r²SCAN gives a tetragonal CrCa11Sr4O16(100) slab (#139) (remark: may be polar) a surface energy per unit area of 0.66 J/m^2.

r²SCAN predicts that the (110) surface of TiCu2 (Cmcm) has a work function φ of 3.76 eV.